Computed values

According to r²SCAN, orthorhombic ScAg₂Au (Pmmn) has a Sc–Au nearest-neighbor distance of 2.83 angstrom and a shortest Ag–Ag distance of 2.85 angstrom.
According to r²SCAN, V3W2Cr4 (P-3m1) has a shortest Cr–Cr distance of 2.49 angstrom, a V–Cr nearest-neighbor distance of 2.52 angstrom and a W–Cr nearest-neighbor distance of 2.55 angstrom.
At the r2SCAN+rVV10 level, monoclinic K₂Y₂NpS₆ (C2/m) shows a Np–S nearest-neighbor distance of 2.70 angstrom, an Y–S nearest-neighbor distance of 2.74 angstrom and a K–S nearest-neighbor distance of 3.20 angstrom.
According to r²SCAN, orthorhombic Ba₂MgAg (Amm2) has a Mg–Ag nearest-neighbor distance of 2.88 angstrom, a Ba–Ag nearest-neighbor distance of 3.62 angstrom and a Ba–Mg nearest-neighbor distance of 3.63 angstrom.
According to r²SCAN, orthorhombic Cu₁₁Ga (Cmmm) has a shortest Cu–Cu distance of 2.52 angstrom and a Cu–Ga nearest-neighbor distance of 2.56 angstrom.
At the r2SCAN+U level, monoclinic CsCr(PO₄)₂ (C2/m) shows a P–O nearest-neighbor distance of 1.49 angstrom, a Cr–O nearest-neighbor distance of 1.85 angstrom and a Cs–O nearest-neighbor distance of 3.09 angstrom.
At the r2SCAN+rVV10 level, monoclinic Ga₃ThBr₇ (Cm) shows a Ga–Br nearest-neighbor distance of 2.73 angstrom and a Th–Br nearest-neighbor distance of 2.88 angstrom.
According to r²SCAN, CaLaPdPt (Amm2) has a Pd–Pt nearest-neighbor distance of 2.87 angstrom, a La–Pt nearest-neighbor distance of 2.99 angstrom and a Ca–Pd nearest-neighbor distance of 3.04 angstrom.
At the r²SCAN level, hexagonal La₃RuIn (P6₃/mmc) shows a La–Ru nearest-neighbor distance of 2.80 angstrom and a La–In nearest-neighbor distance of 3.61 angstrom.
According to r²SCAN, orthorhombic ordered EuGe₀.₇₅Si₀.₂₅ (Pmm2) has a Ge–Si nearest-neighbor distance of 2.53 angstrom, a shortest Ge–Ge distance of 2.58 angstrom, a Eu–Ge nearest-neighbor distance of 3.15 angstrom and a Eu–Si nearest-neighbor distance of 3.16 angstrom.
At the r²SCAN level, LaCu3Zn2 (Cmmm) shows a shortest Cu–Cu distance of 2.54 angstrom, a Cu–Zn nearest-neighbor distance of 2.59 angstrom and a La–Cu nearest-neighbor distance of 3.01 angstrom.
At the r²SCAN level, VCrGa (P3m1) shows a V–Cr nearest-neighbor distance of 2.53 angstrom and a Cr–Ga nearest-neighbor distance of 2.61 angstrom.
According to r²SCAN, trigonal YMgInGe₂ (P3m1) has a Mg–Ge nearest-neighbor distance of 2.67 angstrom, an In–Ge nearest-neighbor distance of 2.72 angstrom and an Y–Ge nearest-neighbor distance of 2.99 angstrom.
At the r²SCAN level, orthorhombic V₁₂RhSi₃ (Pmmm) shows a shortest V–V distance of 2.26 angstrom, a V–Si nearest-neighbor distance of 2.59 angstrom and a V–Rh nearest-neighbor distance of 2.60 angstrom.
According to r²SCAN, tetragonal Hf₄TiZn (P4/mmm) has a Hf–Zn nearest-neighbor distance of 2.89 angstrom and a Hf–Ti nearest-neighbor distance of 3.04 angstrom.
At the r2SCAN+rVV10 level, orthorhombic K₅OI₂Br (Immm) shows a K–O nearest-neighbor distance of 2.55 angstrom, a K–I nearest-neighbor distance of 3.47 angstrom and a K–Br nearest-neighbor distance of 3.69 angstrom.
At the r2SCAN+U level, rhombohedral CoRh₂TiO₆ (R3) shows a Ti–O nearest-neighbor distance of 1.90 angstrom, a Co–O nearest-neighbor distance of 1.99 angstrom and a Rh–O nearest-neighbor distance of 2.03 angstrom.
According to r2SCAN+U, rhombohedral TiV₂MoO₆ (R3) has a Ti–O nearest-neighbor distance of 1.92 angstrom, a V–O nearest-neighbor distance of 1.97 angstrom and a Mo–O nearest-neighbor distance of 2.10 angstrom.
At the r2SCAN+rVV10 level, C11H13N3O3 (P21) shows a H–O nearest-neighbor distance of 0.98 angstrom, a C–H nearest-neighbor distance of 1.08 angstrom, a C–N nearest-neighbor distance of 1.30 angstrom and a shortest C–C distance of 1.38 angstrom.
According to r2SCAN+rVV10, K2Pd2USe4 (C2/m) has a Pd–Se nearest-neighbor distance of 2.50 angstrom, a U–Se nearest-neighbor distance of 2.78 angstrom and a K–Se nearest-neighbor distance of 3.28 angstrom.
According to r²SCAN, orthorhombic Tl₂TiO₃ (Pnma) has a Ti–O nearest-neighbor distance of 1.78 angstrom and a Tl–O nearest-neighbor distance of 2.42 angstrom.
According to r²SCAN, monoclinic Na₃Mn₂TaSe₆ (C2/m) has a Ta–Se nearest-neighbor distance of 2.60 angstrom, a Mn–Se nearest-neighbor distance of 2.71 angstrom and a Na–Se nearest-neighbor distance of 2.94 angstrom.
According to r2SCAN+rVV10, orthorhombic Nb₂NiS₅ (Cmcm) has a Ni–S nearest-neighbor distance of 2.19 angstrom and a Nb–S nearest-neighbor distance of 2.43 angstrom.
According to r²SCAN, KLu(SeO4)2 (R-3) has a Se–O nearest-neighbor distance of 1.61 angstrom, a Lu–O nearest-neighbor distance of 2.21 angstrom and a K–O nearest-neighbor distance of 3.04 angstrom.
At the r2SCAN+rVV10 level, monoclinic RbTlHgTe₂ (P2/c) shows a Hg–Te nearest-neighbor distance of 2.67 angstrom, a Tl–Te nearest-neighbor distance of 3.16 angstrom and a Rb–Te nearest-neighbor distance of 3.66 angstrom.
According to r2SCAN+U+rVV10, CsYNiCl6 (P312) has a Ni–Cl nearest-neighbor distance of 2.43 angstrom, an Y–Cl nearest-neighbor distance of 2.63 angstrom and a Cs–Cl nearest-neighbor distance of 3.42 angstrom.
According to r2SCAN+rVV10, monoclinic La₄RhIrTe₂ (P2/m) has a La–Ir nearest-neighbor distance of 2.92 angstrom, a La–Rh nearest-neighbor distance of 2.93 angstrom and a La–Te nearest-neighbor distance of 3.30 angstrom.
At the r²SCAN level, monoclinic Y₂IrAl (P2₁/m) shows an Ir–Al nearest-neighbor distance of 2.56 angstrom and an Y–Ir nearest-neighbor distance of 2.83 angstrom.
At the r2SCAN+rVV10 level, monoclinic Ba₂Ti₃S₈ (C2/m) shows a Ti–S nearest-neighbor distance of 2.37 angstrom and a Ba–S nearest-neighbor distance of 3.05 angstrom.
According to r2SCAN+rVV10, triclinic C₁₀H₁₀Br₂Cu₂N₂ (P1̄) has a H–C nearest-neighbor distance of 1.08 angstrom, a N–C nearest-neighbor distance of 1.33 angstrom, a N–Cu nearest-neighbor distance of 1.93 angstrom and a Cu–Br nearest-neighbor distance of 2.41 angstrom.
At the r²SCAN level, monoclinic ZrTi₅C₃ (C2/m) shows a Ti–C nearest-neighbor distance of 2.09 angstrom and a Zr–C nearest-neighbor distance of 2.21 angstrom.
According to r2SCAN+rVV10, trigonal Cs₂TbYS₄ (P3̄m1) has a Tb–S nearest-neighbor distance of 2.77 angstrom, an Y–S nearest-neighbor distance of 2.77 angstrom and a Cs–S nearest-neighbor distance of 3.45 angstrom.